DFT results

| Formula | Space group | Case | Functional | Remark | Result |
|---|---|---|---|---|---|
| single chlorine atom adsorbed on a suspended GaS monolayer | - | - | dielectric-dependent range-separated hybrid r2SCAN | - | thermodynamically stable charge state with the Fermi level at mid-gap 0.00 e; maximum stable defect charge q_max 1 e; smallest stable q (signed) -1 e |
| hydroxylated m-ZrO₂(-111) with 4.5 × 10¹⁴ bridging OH/cm² | - | reaction C3H9Si* + H2O → C3H10OSi + H* at a full inhibitor layer of (dimethylamino)trimethylsilane (bound by SiMe3(NMe2) + H* → SiC3H9* + C2H7N; 3.0 per nm²), 1.33 nm² surface unit cell | rev-vdW-DF2//r2SCAN+rVV10 | r2SCAN+rVV10 missed its lab check on layers' densities and losses; a lower path may exist | activation energy from the adsorbed state 1.12 eV; TS energy relative to separated reactants 0.43 eV |
| reaction of aqueous HF with SiH₂(GeH₃)-H (a cluster model of SiGe) that breaks the Si-H bond | - | 3 additional explicit H₂O, etchant at 1 mol L⁻¹, associative reaction path | ωB97M-V/C-PCM//B3LYP-D4 | this method missed its lab check | Gibbs free energy barrier at 25 °C (largest rise from the reactants or any preceding minimum) 94.1 kJ/mol; log10 of the per-bond transition state theory rate in s⁻¹ at 25 °C in 1 M etchant -3.7 |
| bixbyite In₂O₃ | Ia-3, no. 206 | Hg dopant on an In site, charge state -1, at the In site coordinated by 6 O at 2.13–2.23 Å | r2SCAN meta-GGA | - | mean QTAIM charge q(O) of 2 atoms 2.2 Å from the centre of the defect -1.22 e; mean QTAIM charge q(O) of 4 atoms 2.4 Å from the centre of the defect -1.24 e; mean QTAIM charge q(In) of 6 atoms 3.4 Å from the centre of the defect 1.93 e; mean QTAIM charge q(In) of 3 atoms 3.8 Å from the centre of the defect 1.93 e |
| zinc-blende GaP | - | Tc dopant on a Ga site, net spin moment: 1 μB for charge +1, 0 μB for charge 0 | HISS | - | offset ΔQ of the potential energy curve minima for charge states +1 and 0 1.03 amu^½ Å; peak atomic displacement for the +1/0 charge-state pair 0.03 Å |
| CaF₂ | Fm-3m, no. 225 | Cuᵢ diffusion, path: the lowest for long-range travel, charge +1 | GGA-PBEsol | not checked against measurements | activation barrier for hopping 1.30 eV; migration volume (positive if pressure raises the barrier) 14.4 Å³; rate of change of the diffusion barrier with equibiaxial tensile strain in the (001) plane, lowest value over orientations -121 meV/%; highest slope of migration energy vs. tensile biaxial strain in the (001) plane among hop orientations -93 meV/%; lowest (signed) strain coefficient of the migration energy among orientations, under uniaxial tension along [110] -107 meV/%; largest (most positive) strain coefficient of the migration energy among orientations, under uniaxial tension along [110] 60 meV/% |
| SiO2 on Si(001) under 1.5% biaxial tension | - | Si atom (bonded to 1 O at 1.66 Å and 2 Si at 2.30 to 2.34 Å; 1.4 Å from the defect's centre; 0.9 Å into the Si from the interface) at an O vacancy (charge 0; 0.3 Å into the Si from the interface) in a stack | r2SCAN ΔSCF on HSE06 geometries | atoms' shifts narrowly missed their lab check; one small model of the interface; the frozen core made Si's shifts 12% too large in test molecules | Si 2p BE shift (zero at the mean line inside defect-free Si) 0.86 eV |
| layered hexagonal (held flat) Al0.67Sc0.33N with Ca on 8.33% of the cation sites and O on 8.33% of the anion sites | - | stress-free, one quasi-random Al28Sc16Ca4N44O4 cell | GGA-PBEsol | not checked against measurements | energy referenced to the wurtzite polymorph 64.3 meV per formula unit |
| clean α-Al₂O₃(0001) | - | C atom (in C6H16NSi; bonded to H, 2 C and N; one of 2 alike) of reacted SiH3(NiPr2) (split into C6H16NSi (on Al and O) and H (on Al)), adsorbed at a surface density of 0.73 × 10¹⁴ per cm² | r2SCAN+rVV10 | other products may be lower | C–H bond length 1.09 Å; d_C-C 1.52 Å; C–N bond length 1.53 Å; height along the surface normal, measured from the adsorbate-free slab's topmost heavy atom 2.8 Å |
| Cu | Fm-3m, no. 225 | interstitial-interstitial C–N complex, 108-atom host supercell, solutes separated by 4.38 Å, no host atom adjacent to both, 6 copper atoms around C and 6 around N | r2SCAN meta-GGA | not checked against measurements; may not be converged with the k-mesh | binding energy Eb (positive values indicate an attractive interaction) 0.001 eV |
| amorphous 2:3:1 indium-gallium-zinc oxide | - | O atom (bonded to 2 In and 2 Ga; 3.59 Å from the defect) at interstitial H (charge -1; as a hydroxyl; nearest metals Zn at 2.5 Å, Ga at 2.6 Å, In at 2.8 Å, In at 2.9 Å and In at 3.0 Å) | LAK on r2SCAN geometries | such values missed their lab check; a learned potential made the glass; metals trap two of the electrons, and in HSE06 such forms are almost never as stable as charge +1; includes a lasting rearrangement of the glass; the sign means little, as η is near 1 | ¹⁷O quadrupolar coupling constant C_Q -2.97 MHz |
| bulk GaN (P63mc) in which oxygen occupies 2.78% of the nitrogen positions (impurity density 1.2×10²¹ cm⁻³) | - | neutral dopants arranged periodically, fixed undoped r2SCAN cell, without spin-orbit interaction | TASK on r2SCAN geometries | the same calculation in HSE06 missed its lab check | Fermi level position above the VBM 4.123 eV; absorption-edge blueshift 1.328 eV; optical effective mass of electrons m*_opt 0.449 m_e; unscreened Drude plasma energy 1.94 eV |
| wurtzite BeO alloyed with Mg at 41.7% of the cation sites | - | fully relaxed, single Be₂₈Mg₂₀O₄₈ SQS | HSE06 hybrid DFT | this method missed its lab check | theoretical band gap Eg (counting any defect levels) 6.29 eV |
| bare Ru(0001) slab | - | reaction HfCp(OMe)3 → C8H13HfO3* + H* (by C-H scission; HfCp(OMe)3 = (cyclopentadienyl)trimethoxohafnium), 1.01 nm² surface unit cell, gas-phase pressure of 10 Pa | transition-state theory on rev-vdW-DF2//r2SCAN+rVV10 | this method missed its lab check on sticking probabilities; assumes that the H is carried off; crowded by its periodic images | lg(r_net / s⁻¹) per site, competing pathways excluded, T = 150 °C 4.1; lg(r_net / s⁻¹) per site, competing pathways excluded, T = 250 °C 4.1; lg(r_net / s⁻¹) per site, competing pathways excluded, T = 350 °C 4.1; lg(r_net / s⁻¹) per site, competing pathways excluded, T = 450 °C 4.0 |
| one-third dissociated H₂S monolayer on zinc-blende ZnS(110) (one molecule per surface Zn, fragments SH and H) | - | band of the S-H stretch of SH2 bonded to Zn (the 4th highest in wavenumber of 6 such; one mode per cell), 1.2 nm² supercell | r2SCAN+rVV10 | - | band position (harmonic approximation) 2298 cm^-1; 0→1 transition wavenumber (Morse oscillator estimate) 2123 cm^-1; harmonic wavenumber after deuteration (H → D) 1653 cm^-1 |
| clean molybdenum (110) versus OH-terminated amorphous SiO₂ (4.1 OH/nm²) | - | initial uptake of MoOCl4 after the inhibitor butanal (100 Pa; a layer with a one-molecule gap in each cell wherever it stays), under 10 Pa of precursor | transition-state theory on rev-vdW-DF2//r2SCAN+rVV10 (no better than guessing on published processes) | this method missed its lab check on sticking probabilities; first steps on ideal surfaces, not a film's selectivity; one patch of a glass that a learned potential made; the limits are for a further step that takes 1 s or no time; the slab has a lower form; this approach missed its lab check on selectivity; uptake on Mo(110) is rough | lower bound on log10 of the ratio of uptake rates, Mo(110) to SiO₂, at 250 °C -1.0; lower bound on log10 of the ratio of uptake rates, Mo(110) to SiO₂, at 400 °C -3.6; lower bound on log10 of the ratio of uptake rates, Mo(110) to SiO₂, at 550 °C -5.3; upper bound for the uptake rate on Mo(110) relative to that on SiO₂, as log10, at 250 °C 2.3; upper bound for the uptake rate on Mo(110) relative to that on SiO₂, as log10, at 400 °C 2.7; upper bound for the uptake rate on Mo(110) relative to that on SiO₂, as log10, at 550 °C 2.7 |
| gas-phase dissociative ionization e⁻ + i-C3F7I → i-C3F7 + I⁺ + 2 e⁻ | - | parent molecule: heptafluoro-2-iodopropane | B2GP-PLYP-D3(BJ)//ωB97X-D3(BJ) | this method's mean absolute error is over its lab check's limit | thermochemical onset at 0 K 12.34 eV |
| Si₂N₂O on (001)-oriented Si | - | Si dangling bond (backed by three Si, a centre of the Pb family) near the interface, 0.8 Å into the Si from interface 1, total charge -1, reaction: Si-H + H in a bond of the channel → bare Si + H2 | r2SCAN meta-GGA | one path at one site in one model; the bonds that change differ from those named; the same calculation in HSE06 missed its lab check | forward reaction barrier 1.03 eV; activation energy for the reverse reaction, Ea,r 0.23 eV; reaction energy (negative = exothermic) 0.80 eV |
| amorphous InGaZnO4 of low density (5.53 g/cm³) | - | In atom (with a share of the trapped electrons; neighbours O at 2.05, 2.14 and 2.18 Å; nearest metal In at 2.93 Å; 2.65 Å from the defect) at an O vacancy holding one H (charge -1; as H on metal; the missing O was bonded to 3 In and 1 Ga; nearest metals Ga at 2.0 Å, In at 2.2 Å, In at 2.3 Å, In at 2.7 Å and In at 3.0 Å) | LAK on r2SCAN geometries | such values missed their lab check, which had only other elements; a learned potential made the glass; metals trap two of the electrons, and in HSE06 such forms are almost never as stable as charge +1 | quadrupole coupling constant C_Q of ¹¹⁵In 188 MHz; electric field gradient asymmetry parameter 0.71 |
| α-cristobalite SiO₂(101) with 4.9 single Si-OH groups per nm² | - | reaction In-O-H* + Hf(NMe2)4 → In-O-Hf(NMe2)3* + HNMe2 (next cycle's ligand exchange; following O-H* + InMe3 → O-InMe2* + CH4 and then O-InMe2* + H2O → O-InMe(OH)* + CH4 and then O-InMe(OH)* + H2O → O-In(OH)2* + CH4; the grafted In is bonded to one O and one OH of the surface), surface cell area 1.63 nm² | rev-vdW-DF2//r2SCAN+rVV10 | r2SCAN+rVV10 missed its lab check on barriers; a barrierless path may exist; a lower path may exist | activation barrier relative to the adsorbed state 0.44 eV; transition state energy with respect to the isolated reactants -1.54 eV; reverse activation energy from the adsorbed products 1.06 eV; energetic span of the reaction path, desorption included (largest rise from any state to a later one) 1.34 eV |
| gas-phase dissociative ionization e⁻ + GeMe2I → GeMeI⁺ + CH3 + 2 e⁻ | - | - | ωB97M-V//ωB97X-D3(BJ) | not checked against measurements | thermochemical onset at 0 K 10.17 eV |
| gaseous AsO(OH) | - | name: hydroxooxoarsenic | ωB97M-V without VV10//ωB97X-D3(BJ) | - | permanent electric dipole moment 1.84 D |
| the gas-phase ion-pair formation e⁻ + Mo(CF3)F5 → Mo(CF3)F4⁺ (rearranged) + F⁻ + e⁻ | - | - | ωB97M-V//ωB97X-D3(BJ) | not checked against measurements | thermochemical onset at 0 K 9.05 eV |
| insertion reaction WOF₄ + SiCl₂ → WO(SiCl₂F)F₃ in the gas phase | - | - | ωB97X-D3(BJ) | - | change in entropy from reactants to products at 298 K and 1 bar -153.2 J/(mol K); ΔZPE of reaction 5.9 kJ/mol |
| an isolated pair of neutral Pd and In atoms | - | lowest electronic state found, spin-unrestricted | scalar-relativistic r2SCAN | - | spin-squared expectation value ⟨S²⟩ at 0.8 Å 0.76; spin-squared expectation value ⟨S²⟩ at 0.9 Å 3.76; spin-squared expectation value ⟨S²⟩ at 1 Å 3.76; spin-squared expectation value ⟨S²⟩ at 1.1 Å 3.76; spin-squared expectation value ⟨S²⟩ at 1.2 Å 3.76; spin-squared expectation value ⟨S²⟩ at 1.3 Å 0.77 |
| alpha-OSn | P4/nmm, no. 129 | Ba dopant on a Sn site | DD-RSH-CAM | - | dNN(Ba–O) at q = 0 2.55 Å; off-center displacement of Ba (charge state 0) 0.30 Å |
| amorphous 1:4:1 indium-gallium-zinc oxide | - | In atom (bonded to 5 O; 3.92 Å from the defect) at interstitial H (charge +1; as a hydroxyl; nearest metals Ga at 2.4 Å, Ga at 2.5 Å, Ga at 2.6 Å, Ga at 2.6 Å and In at 2.7 Å) | r2SCAN meta-GGA | such values missed their lab check, which had only other elements; a learned potential made the glass | quadrupole coupling constant C_Q of ¹¹⁵In -282 MHz; electric field gradient asymmetry parameter 0.82 |
| bare Al(111) | - | C atom (bonded to O, and to Al of the surface) of intact adsorbed CO, coverage 0.91 per nm² | PBEsol ΔSCF on r2SCAN+rVV10 geometries | not checked against measurements | chemical shift of the carbon 1s binding energy relative to carbon bonded to oxygen in CO vapour, corrected by adding the work function of the adsorbate-free surface -6.45 eV |
| bare W(110) slab | - | reaction MoF6 → MoF5* + F* at a full inhibitor layer of acetic acid (bound by AcOH → C2H3O2* + ½ H2; 7.4 per nm²), 1.48 nm² surface unit cell | rev-vdW-DF2//r2SCAN+rVV10 | not checked against measurements; a higher saddle may lie on the way; the inhibitors move aside, over an unknown barrier | TS energy relative to separated reactants 2.52 eV; change in transition-state energy on inhibition, inhibited minus uninhibited, most favourable site on each surface 5.13 eV |
| amorphous In-Ga-Zn oxide (In:Ga:Zn = 1:3:6) | - | Ga atom (bonded to 5 O at 1.83 to 2.05 Å), defect-free, quenched sample 4 | r2SCAN with semicore states | such values missed their lab check; a learned potential made the glass; the sign means little, as η is near 1 | nuclear quadrupole coupling constant C_Q of ⁷¹Ga 17.6 MHz |
| product complex of the gas-phase protolysis Ir(MeCp)(chd) + N2H4 → Ir(NH2NH)(chd) + MeCpH | - | singlet; MeCpH: 1-methylcyclopentadiene, chd: 1,3-cyclohexadiene | ωB97X-D3(BJ) | - | H-C bond distance (bond that forms during the reaction) 1.10 Å; Mayer bond index of the H-C bond that the reaction creates 0.90 |
| gas-phase reaction Si(NMe2)3(hmds) → Si(NMe2)3 + hmds | - | hmds: bis(trimethylsilyl)amido | a collision-limit estimate on ωB97M-V//PBE0-D3(BJ) | not checked against measurements | upper bound on log10(k∞/s⁻¹) at 200 °C -30.6; upper bound on log10(k∞/s⁻¹) at 300 °C -21.3; upper bound on log10(k∞/s⁻¹) at 400 °C -14.7 |